Computed values

[PET-MAD-S 1.6+D3(BJ) (machine-learned potential)] K2PbSnAs2 (P3m1): lowest optical phonon at the zone centre (negative if imaginary) = 41.13 cm⁻¹
[DFT (PBEsol)] CaY2SnN (P4/mmm), neutral Sn interstitial, 30-atom cell: density of states within about 0.4 eV of the Fermi level = 0.367 states/eV per atom